formula	symmetry	system	functional	remark	result
3C-SiC	F-43m	Au on Si's site	r²SCAN	-	Bader charge on Au for defect charge state q = +1 0.33 e; Bader charge on Au for defect charge state q = 0 0.25 e; Bader charge on Au for defect charge state q = -1 0.17 e
rutile SnO2	P42/mnm	interstitial Au	r²SCAN	-	Bader charge on Au for defect charge state q = +4 1.31 e; Bader charge on Au for defect charge state q = +3 1.07 e; Bader charge on Au for defect charge state q = +2 0.69 e; Bader charge on Au for defect charge state q = +1 0.34 e
indium gallium zinc oxide	R3m, #160	gold in an interstitial position (Auᵢ)	r²SCAN	-	Bader charge on Au for defect charge state q = +1 0.35 e
2H-tungsten diselenide	-	tungsten-site gold (Au_W)	r2SCAN+rVV10	-	Bader charge on Au for defect charge state q = +1 0.03 e; Bader charge on Au for defect charge state q = 0 0.03 e
carbon	Fd-3m, #227	gold at a substitutional site (Au_C)	r²SCAN	this charge state isn't settled	Bader charge on Au for defect charge state q = +1 0.52 e; Bader charge on Au for defect charge state q = 0 0.43 e